Simulation summary

| crystal | case | functional | remark | k_B T² d ln k_des/dT for the gaseous product at 250 °C [eV] | log10 of the desorption rate constant of the gaseous product in s⁻¹ at 250 °C |
|---|---|---|---|---|---|
| methylated amorphous SiO2 with 2.8 Si-CH3/nm² and 1.4 OH/nm² (model of SiOCH) | reaction O-H* + HfCp2Me2 → O-Hf(C5H5)2Me* + CH4 (HfCp2Me2 = bis(cyclopentadienyl)dimethylhafnium), lateral cell area 1.45 nm², under 10 Pa of gas | transition-state theory on ωB97M-V//r²SCAN+rVV10 | not checked against measurements; one patch of a glass that a learned potential made; the slab may have a lower form | 0.07 | 11.8 |
| a-Si3N4 with 4.3 NH2/nm² and 4.3 NH/nm² | reaction N-H* + HfCp2Me2 → N-Hf(C5H5)2Me* + CH4 (HfCp2Me2 = bis(cyclopentadienyl)dimethylhafnium), lateral cell area 1.16 nm², under 10 Pa of gas | transition-state theory on rev-vdW-DF2//r²SCAN+rVV10 | not checked against measurements; its edge-sharing tetrahedra may be unusually reactive; one patch of a glass that a learned potential made; the slab has a lower form | 0.06 | 12.9 |
| a-Al2O3 with a surface OH coverage of 7.2 per nm² | reaction O-H* + SiHCl3 → O-SiHCl2* + HCl, lateral cell area 1.11 nm², under 10 Pa of gas | transition-state theory on optB88-vdW//r²SCAN+rVV10 | not checked against measurements; one patch of a glass that a learned potential made; other bonds change too; the slab has a lower form | 0.37 | 11.1 |
| a-HfO2 with a surface OH coverage of 6.7 per nm² | reaction CH3S* + H* → MeSH at a full inhibitor layer of methanethiol (bound by MeSH + OH* → CH3S* + H2O; 3.3 per nm²), surface cell area 1.19 nm² | transition-state theory on rev-vdW-DF2//r²SCAN+rVV10 | r2SCAN+rVV10 missed its lab check on layers' densities and losses; one patch of a glass that a learned potential made; with estimated vibrations | 1.17 | 5.7 |